Computed values

| Formula | Space group | System | Theory | Remark | Result |
|---|---|---|---|---|---|
| Ni$_3$Sn$_4$ | C2/m | Ni3Sn4-type structure, axes b < c < a, β = 105°, in shear on (100) along [010], other stresses relaxed | RPBE | the same calculation in r2SCAN missed its lab check | ideal shear strength τ$_{max}$ (first peak of true stress vs. strain) 7.27 GPa |
| a-In–Ga–Zn–O with cation ratio In:Ga:Zn = 2:1:3 | - | O atom (bonded to 1 In, 1 Ga and 2 Zn; 3.05 Å from the defect) at interstitial H (charge -1; as a hydroxyl; nearest metals Zn at 2.3 Å, In at 2.5 Å, Zn at 2.6 Å, In at 2.8 Å and In at 2.8 Å) | r²SCAN | such values missed their lab check; a learned potential made the glass; it may ionize in a larger cell; metals trap two of the electrons, and in HSE06 such forms are almost never as stable as charge +1 | ¹⁷O quadrupolar coupling constant C_Q -2.50 MHz; asymmetry parameter η of the electric field gradient tensor 0.37 |
| luzonite Ga$_3$AlAs$_4$ | - | $\mathrm{Mo_{Al}}$, ordered alloy | HSE06 | - | E$_{ZPL}$ (hole capture, initial charge 0) 0.89 eV; reorganisation energy λ for hole capture by a centre of charge 0 0.09 eV; photoluminescence peak energy for radiative recombination of a valence-band hole with the defect in charge state 0 0.80 eV; photoluminescence linewidth at 300 K for recombination of a valence-band hole with the defect in charge state 0 0.16 eV |
| cubic aluminum arsenide | - | ($\mathrm{v_{As}}$–$\mathrm{H_{i}}$) defect complex, charge +2, C3v symmetry, local vibrational mode: the highest of 3, mainly a stretch of Al-H | r²SCAN | - | fraction of the mode's kinetic energy localized on the defect's H atom 0.97; normalized kinetic energy distribution (KED) weight in the mode for a neighboring Al atom 1.66 Å away from the defect's H 0.03; tilt of the defect H atom's oscillation direction away from ⟨111⟩ 0 degrees |
| inward diffusion of N at the Mo(100) surface | - | the most weakly bound atom of an adsorbed layer of 5.0 N atoms/nm² (4 per cell), with the others left on the surface, from its most stable site on the surface to that up to 2.15 Å deep | rev-vdW-DF2 | not checked against measurements | zero-point-exclusive overall barrier height 2.45 eV; zero-point energy (ZPE) contribution to the activation barrier 0 eV; attempt frequency ν$_0$ (T = 300 °C) 4.3e+12 s⁻¹ |
| near-interface Si dangling bond backed by three N, Si$_3$N$_4$ on the polar faces of Al$_{0.25}$Ga$_{0.75}$N | - | 5.1 Å into the amorphous Si3N4 from interface 2, the N face, (000-1), of Al0.25Ga0.75N against Si3N4, total charge 0, reaction: Si• + NH3 → Si-NH2 + H | r²SCAN+rVV10 | one path at one site in one model; the bonds that change differ from those named; not checked against measurements | reverse barrier 0.23 eV |
| tetragonal (P42/nmc) Hf0.5Zr0.5O2 with Ga on 6.25% of the cation sites and P on 6.25% of the cation sites | - | stress-free, one quasi-random Hf14Zr14Ga2P2O64 cell | r²SCAN+rVV10 | this method missed its lab check; the tetragonal cell is distorted, and is tetragonal only on average | mean static relative permittivity at constant strain 29.1; smallest principal component of the clamped static dielectric tensor 19.8; intermediate principal static dielectric constant (strain-clamped) 30.7; largest principal static relative permittivity ε^S 36.7 |
| m-HfO$_2$(001) between two Ti$_3$AlC(001) contacts | - | C on O's site (1.5 Å outside the electrode's outer plane; nearest its centre are C at 0.0 Å, Al at 2.0 Å and Hf at 2.1 Å) in a stack | PBEsol on r²SCAN geometries | atoms' shifts narrowly missed their lab check; one small model of the interface; atoms move off their sites; the stack's own moments are left out | Al 2p ΔBE due to the defect (initial state, single atom, r = 2.0 Å from the defect centre) -0.13 eV; Hf 4f ΔBE due to the defect (initial state, single atom, r = 2.1 Å from the defect centre) -0.97 eV; Ti 2p ΔBE due to the defect (initial state, single atom, r = 2.2 Å from the defect centre) -0.28 eV; Hf 4f ΔBE due to the defect (initial state, single atom, r = 2.2 Å from the defect centre) -0.46 eV; Ti 2p ΔBE due to the defect (initial state, single atom, r = 2.6 Å from the defect centre) 0.34 eV; O 1s ΔBE due to the defect (initial state, single atom, r = 3.1 Å from the defect centre) 0.04 eV |
| anatase titanium dioxide | I4$_1$/amd | $\mathrm{Ni_{Ti}}$, spin magnetic moments of 0 and 1 μB in charge states 0 and -1, respectively | DD-r²SCAN + one-dimensional multiphonon theory with HSE06 coupling | the same atoms are lower as another defect; the host also self-traps holes; other routes probably dominate; such values missed their lab check badly, and real capture can be far faster | direct multiphonon-emission cross section for valence-band hole capture at 300 K, q = -1 1.2e-17 cm² |
| interstitial Ti solute atom in hydrogen-containing amorphous silicon nitride (SiN:H, 20% H) | - | charge state q = +1, arithmetic mean over cells | HSE06 on r²SCAN geometries | not checked against measurements; the glass is a bond-switching model; charge or spin leaves the guest in some cells; a lower path may be missing | activation barrier for moving 10 Å from the ground-state site 3.57 eV |
| Ge (germanium) | Fd$\bar{3}$m | Pb dopant at an Ge lattice site, 1/2⟨110⟩{001} Lomer edge dislocation,, Burgers vector 1/2⟨110⟩, line along ⟨110⟩, glide plane (001), core structure: 5/7 ring, one defect per 16.1 Å of line | r²SCAN | this method missed its lab check in Si; the clean dislocation would itself be charged; the crystal between the cell's cores is strongly sheared | binding energy to the dislocation in charge state 0 (positive = attractive) 0.99 eV |
| bare monoclinic WO3(001) | - | etch step CF4(g) → CF3 (on 1 O) + F (on 1 W) (CF4 breaking its C-F bond), 1.08 nm² cell | RPBE//r²SCAN+rVV10 | not checked against measurements; a lower path may exist | ΔE‡ relative to the adsorbed state 2.85 eV; transition-state energy relative to the separated reactants 3.14 eV; E$_a$,rev (from an intermediate) 2.27 eV; max_(i<j) (E$_j$ − E$_i$) along the reaction path 3.14 eV |